[RPBE ΔSCF on r2SCAN+rVV10 geometries] pristine TiN(100), surface Ti atom (bonded to 5 N, and to Cl of the adsorbate; 0.1 Å below the adsorbate-free surface's top heavy atom) beside intact adsorbed SiMe3Cl, at a coverage of 0.86/nm² (remark: its lab check passed, but had no case like this; at best metastable, as a reacted form is lower): Ti 2p3/2 binding energy shift relative to the substrate peak = 0.07 eV
[r2SCAN ΔSCF on r2SCAN+rVV10 geometries] pristine C54 TiSi₂(001), surface Ti atom (bonded to 8 Si, and to O of the adsorbate; level with the adsorbate-free surface's top heavy atom; one of 2 alike) beside intact adsorbed acetylacetone (enol), at a coverage of 0.64/nm² (remark: its lab check passed, but had no case like this; the thin slab distorts; the surface is metastable, as it has a lower form): Ti 2p3/2 binding energy shift relative to the substrate peak = 0.71 eV, Ti 2p3/2 initial-state shift vs. the substrate line = 1.04 eV, final-state contribution to the Ti 2p3/2 core-level shift relative to the substrate peak = -0.33 eV